Calculated properties

CHGNet 0.3.0 (machine-learned potential) gives the (001) surface of FeSb2 in Pnnm (7.8 Å film) a surface energy γ of 0.50 J m⁻².